Simulation summary

W at the Cu/TaN coincidence phase boundary, (111) plane of Cu against the Ta-terminated (0001) plane of WC-type TaN, substituting for Cu 1.1 Å from the interface plane, one solute atom per 0.66 nm², matched at 4:3 surface cells, rotated by 30°, TaN strained by -0.6% and -0.6%
functional: DFT (r2SCAN)
remark: not checked against measurements; an idealized interface, with no sites tried inside the TaN
segregation energy from a substitutional site in bulk Cu (negative if bound): -0.71 eV

second TS in the aqueous Al-N bond-breaking reaction between HBr and the Al(OH)2(H2O)-NH2 cluster model of AlN, 3 further explicit waters, etchant at 1 mol/L, its parts already together, a path on which the metal first binds the new group; at this point: Al-N breaks
functional: ωB97M-V/SMD//B3LYP-D4
Al-N Wiberg bond order (bond to the leaving group): 0.11
intrinsic atomic orbital charge on the central Al: 1.33 e
intrinsic atomic orbital charge on the leaving N: -0.84 e

a free-standing (011) film of 8 cation layers cut from monoclinic (P21/c) Hf0.5Zr0.5O2, Hf and Zr in alternate planes, with 1 NH3 taken up on each face per 38 Å² cell
functional: r2SCAN+rVV10
remark: not checked against measurements; sensitive to the arrangement of H
change from the bulk in the spacing between cation layers 1 and 2 (counted from the face with the higher vacuum level): -8.4 %
change from the bulk in the spacing between cation layers 2 and 3 (counted from the face with the higher vacuum level): 2.8 %
change from the bulk in the spacing between cation layers 3 and 4 (counted from the face with the higher vacuum level): -1.3 %
change from the bulk in the spacing between cation layers 4 and 5 (counted from the face with the higher vacuum level): 0.9 %
change from the bulk in the spacing between cation layers 5 and 6 (counted from the face with the higher vacuum level): -1.4 %
change from the bulk in the spacing between cation layers 6 and 7 (counted from the face with the higher vacuum level): 2.9 %

MoO3 adsorbed on Mo(321), 1.11 nm² cell
functional: r2SCAN+rVV10//rev-vdW-DF2
remark: not checked against measurements
mean adsorption energy per adsorbate (negative if bound) (0.9 per nm²): -7.98 eV
mean adsorption energy per adsorbate (negative if bound) (3.6 per nm²): -8.17 eV
mean adsorption energy per adsorbate (negative if bound) (7.2 per nm²): -6.31 eV
mean adsorption energy per adsorbate (negative if bound) (8.1 per nm²): -5.93 eV

Si nitride Si-N scission by H3PO4 (SiF3-NHSiH3 cluster, aqueous phase), 4 further explicit waters, etchant at 1 mol/L, associative path
functional: r2SCAN-D4/SMD//B3LYP-D4
remark: this method missed its lab check
Gibbs energy of the fourth intermediate relative to the separated reactants (adduct, 25 °C): -34.6 kJ/mol
Gibbs energy of the fifth transition state relative to the separated reactants (Si-N breaks, 25 °C): 0.8 kJ/mol
Gibbs energy of the product complex relative to the separated reactants (25 °C): -49.6 kJ/mol

dimerized Si(100) (2×1) fully covered by OH/H pairs, one per dimer, with the OH groups in line along one side of the row, O atom (in COS; bonded to C, and to Si of the surface) of reacted COS (inserted into a surface Si-Si bond), coverage 0.85 per nm²
functional: PBEsol ΔSCF on r2SCAN+rVV10 geometries
remark: not checked against measurements; the surface is metastable, as it has a lower form; other products may be lower
core-level O 1s binding-energy shift (relative to O bonded to C in gaseous COS): -3.67 eV

(CH3)2NNH2* → CH3N(CH2)NH2* + H* on Ir(111) precovered with 7.8 CO/nm², 1.03 nm² cell
functional: RPBE//rev-vdW-DF2
remark: the layer rearranges into a higher form than its reference, and a lower one may exist; the reactant is unbound in this method, so this means little
activation barrier from the adsorbed reactant: 1.31 eV

gaseous GaMe(iPr), name: isopropyl(methyl)gallium
functional: binary-encounter-Bethe (BEB) theory on G0W0 levels//ωB97X-D3(BJ)
remark: not checked against measurements
total electron-impact ionization cross section at 8 eV: 0.186 Å²
total electron-impact ionization cross section at 10 eV: 0.659 Å²
total electron-impact ionization cross section at 12 eV: 1.25 Å²
total electron-impact ionization cross section at 15 eV: 2.96 Å²
total electron-impact ionization cross section at 20 eV: 6.63 Å²
total electron-impact ionization cross section at 30 eV: 11.6 Å²

intermediate on the aqueous pathway for Ge–Si bond cleavage by HF plus H3O⁺ in the Ge(OH)3–SiH3 cluster representing SiGe, 3 further explicit waters, etchant at 1 mol/L, its parts already together, associative path; at this point: adduct
functional: ωB97M-V/SMD//B3LYP-D4
Ge-Si Wiberg bond order (bond to the leaving group): 0.91
intrinsic atomic orbital charge on the central Ge: 1.34 e
intrinsic atomic orbital charge on the leaving Si: 0.48 e
Ge-F Wiberg bond order (new bond): 0.52

one adsorbed W atom on an Ag(110) substrate
functional: transition-state theory on PBEsol with r2SCAN+rVV10's prefactor
remark: the same calculation in r2SCAN+rVV10 missed its lab check on barriers; the adatom is metastable, as it's lower once it enters or rearranges the surface
rate per path of hopping in the second easiest direction (25 °C): 1.3e-15 s⁻¹
rate per path of hopping in the second easiest direction (100 °C): 4e-10 s⁻¹
rate per path of hopping in the second easiest direction (250 °C): 0.00070 s⁻¹
rate per path of hopping in the second easiest direction (400 °C): 2.0 s⁻¹

adsorbate-free TiN(100), reaction AlCl3 → AlCl2* + Cl* (dissociative adsorption), 1.16 nm² cell
functional: RPBE//r2SCAN+rVV10
remark: not checked against measurements; its electronic state is in doubt
adsorption energy before reaction (negative if bound): -1.41 eV

amorphous multicomponent oxide with In, Ga and Zn cations in a mole ratio of 3:2:1, Ga atom (bonded to 4 O; 2.70 Å from the defect) at interstitial H (charge -1; as a hydroxyl; nearest metals Ga at 2.3 Å, Ga at 2.6 Å, Zn at 2.6 Å, Ga at 2.7 Å and In at 2.9 Å)
functional: DFT (r2SCAN)
remark: such values missed their lab check; a learned potential made the glass; it may ionize in a larger cell; metals trap two of the electrons, and in HSE06 such forms are almost never as stable as charge +1
quadrupole coupling C_Q of ⁷¹Ga: 13.9 MHz
field-gradient asymmetry η: 0.33

Al4Sb3As [P-43m], K on Al's site, an ordered alloy
functional: G0W0@r2SCAN + r2SCAN+rVV10 relaxation energies
remark: spin-orbit coupling matters here, and is left out; not converged with the cell's size; not checked against measurements
transition level above valence band (-1/-2): 0.95 eV

clean (001) face of ZrO2 in the monoclinic phase, surface Zr atom (bonded to 4 O, and to Cl of the adsorbate; 0.9 Å below the adsorbate-free surface's top heavy atom) beside reacted SiMe3Cl (split into C3H9Si (on O) and Cl (on Zr)), coverage 0.93 per nm²
functional: PBEsol ΔSCF on r2SCAN+rVV10 geometries
remark: its lab check passed, but had no case like this; the surface is metastable, as it has a lower form; other products may be lower; less sure for a transition metal in a compound
core-level Zr 3d5/2 binding-energy shift (relative to the substrate's own line): -0.02 eV

a-In-Zn-O (cation ratio In:Zn = 1:5), O atom (bonded to 2 In and 2 Zn; 3.66 Å from the defect) at an O vacancy (charge +2; the missing O was bonded to 1 In and 3 Zn; nearest metals Zn at 2.2 Å, In at 2.3 Å, Zn at 2.3 Å, Zn at 2.5 Å and Zn at 3.3 Å)
functional: HSE06 on r2SCAN geometries
remark: such values missed their lab check; a learned potential made the glass
quadrupole coupling C_Q of ¹⁷O: 3.07 MHz

Si–O scission in SiO2 by F⁻(aq) with NH4⁺(aq) (cluster model: Si(OSiH3)2(OH)-OH), 3 further explicit waters, etchant at 1 mol/L, its parts already together, associative path
functional: PBE0-D3(BJ)/SMD//B3LYP-D4
remark: this method missed its lab check
Gibbs energy barrier at 25 °C (largest rise from the reactants or any minimum reached first): 63.3 kJ/mol
log10 of the Eyring rate per bond in s⁻¹ (25 °C, 1 mol/L of preassociated etchant): 1.7

the gas-phase reaction SiH2(NEt2)2 + HF → SiH2F(NEt2) + HNEt2
functional: transition-state theory on CCSD(T)//PBE0-D3(BJ)
remark: not checked against measurements; the reactants first form a complex; the barrier from the reactants' complex may be much higher
log10 of the rate per molecule in s⁻¹ under 100 Pa of the co-reactant (200 °C): 0.8
log10 of the rate per molecule in s⁻¹ under 100 Pa of the co-reactant (300 °C): 0.9
log10 of the rate per molecule in s⁻¹ under 100 Pa of the co-reactant (400 °C): 1.1

3C-gallium monophosphide, P-site S adjacent to H at an interstitial site, charge 0, C3v symmetry, local vibrational mode: the highest of 3 found about its light atoms, mainly a stretch of Ga-H
functional: HSE06 at r2SCAN's lattice
harmonic wavenumber (64-site cell, one k-point): 1677 cm-1

La2O3(0001) (hexagonal, hydroxylated, 10.0 OH/nm²), surface O atom (bonded to 2 H and 2 La; donating 2 H bonds to O; 0.3 Å above the adsorbate-free surface's top heavy atom) beside intact adsorbed hexafluoroacetylacetone (enol), coverage 0.83 per nm²
functional: r2SCAN ΔSCF on r2SCAN+rVV10 geometries
remark: its lab check passed, but had no case like this; one of several forms of this termination; the surface is metastable, as it has a lower form; the substrate's O line converged slowly; a bond of the surface opens; a little less sure, as it converged slowly
core-level O 1s binding-energy shift (relative to the substrate's own line): 4.49 eV
final-state (screening) part of the O 1s shift (relative to the substrate's own line): 1.96 eV

MoSi2 (moly disilicide) [I4/mmm, #139], stoichiometric crystal
functional: RPBE + transition-state theory with r2SCAN vibrations
remark: the same calculation in r2SCAN missed its lab check on diffusion in compounds; a lower path may exist; may not be converged with the cell's size
Arrhenius activation energy at 300 °C of the net-transport (not tracer) diffusivity of whole formula units (along c): 8.09 eV
log10 of the net-transport (not tracer) diffusivity of whole formula units in cm²/s at 100 °C (along c): -106.1
log10 of the net-transport (not tracer) diffusivity of whole formula units in cm²/s at 300 °C (along c): -68.0
log10 of the net-transport (not tracer) diffusivity of whole formula units in cm²/s at 400 °C (along c): -57.5

uncovered GaN(10-10), band of the antisymmetric C-H stretch of CH3 bonded to Si (the 2nd highest in wavenumber of 3 such; 2 modes per cell) at the reacting site after the step SiMe3(NMe2) → SiMe3* + NMe2*, 1.0 nm² cell
functional: DFT-PBEsol
remark: the product may have lower forms
harmonic wavenumber (intensity-weighted mean): 3019 cm-1

the aqueous cleavage of the Si-Si bond of Si(SiH3)F2-SiH3 (a cluster model of silicon) by HF2⁻, 4 further explicit waters, etchant at 1 mol/L, associative path
functional: LC-ωPBE-D3(BJ)/SMD//B3LYP-D4
remark: this method missed its lab check; no saddle was found, so a constrained structure stands in for it
Gibbs energy of the first transition state relative to the separated reactants (Si-F forms, 25 °C): 35.6 kJ/mol

α-cristobalite SiO2(101) with 4.9 single silanols per nm², band of the O-H stretch of OH bonded to Si and Sn (one mode per cell) at the reacting site before the step Sn-O-H* + HfCl4 → Sn-O-HfCl3* + HCl (earlier: SnCl4 binds at O-H and loses Cl as HCl, then H2O replaces the grafted group's Cl with OH, releasing HCl (three times)), 1.6 nm² cell
functional: rev-vdW-DF2
remark: not checked against measurements
infrared intensity (per cell, field normal to the surface): 9.3 km/mol

subsurface interstitial Cl under the Si-terminated TaSi2(10-12) surface, 1.0 Cl atoms/nm², most stable site up to 2.15 Å deep
functional: RPBE on rescaled rev-vdW-DF2 geometries
remark: the same calculation in rev-vdW-DF2 missed its lab check on pure metals; a host atom moved far off its site; metastable, as a structure with a displaced host atom lies over 1 eV lower
absorption energy (Cl taken from gaseous HCl minus ½ H2, negative if exothermic): 5.90 eV